DFT results

Calculations on Cl on O's site next to Zn on Al's site in alpha-Al2O3 [R-3c] (charge +1, spin 1/2, about C1 symmetry, nucleus: Al with 5 O at 1.78 to 2.03 Å and 1 Cl at 2.25 Å, 2.03 Å from the atom with the most spin) with DD-PBE0 on HSE06 geometries yield a Voronoi atomic spin population ρ of -0.006 electrons. Calculations on Li on Al's site next to S on N's site in wurtzite AlN [P63mc] (charge +1, spin 1, about Cs symmetry, nucleus: S with 3 Al at 2.22 to 2.25 Å and 1 Li at 2.27 Å, part of the defect, 3.03 Å from the atom with the most spin) with HSE06 yield a Voronoi atomic spin population ρ of 0.114 electrons, a s contribution to the site's PAW-sphere spin magnetisation of 0.012 electrons, a N<sub>p</sub>↑ − N<sub>p</sub>↓ in the atom's PAW sphere of 0.078 electrons and a N<sub>d</sub>↑ − N<sub>d</sub>↓ in the atom's PAW sphere of 0.001 electrons. Calculations on a vanadium substitutional on silicon in Si<sub>2</sub>N<sub>2</sub>O [Cmc2<sub>1</sub>] (charge 0, spin 1/2, about C1 symmetry, nucleus: Si with 1 O at 1.62 Å and 3 N at 1.71 to 1.73 Å, 3.16 Å from the atom with the most spin) with DD-PBE0 on HSE06 geometries yield a Voronoi atomic spin population ρ of 0.006 electrons. With DD-PBE0 on HSE06 geometries, we obtain for an yttrium substitutional on lanthanum adjacent to an yttrium substitutional on lanthanum (Y<sub>La</sub>–Y<sub>La</sub>) in hexagonal La<sub>2</sub>O<sub>3</sub> (charge -1, spin 1/2, about C1 symmetry, nucleus: Y with 7 O at 2.23 to 2.78 Å, part of the defect, 7.2 Å from the atom with the most spin) (remark: the defect's images may have set the spin's place) a Voronoi atomic spin population ρ of 0.001 electrons.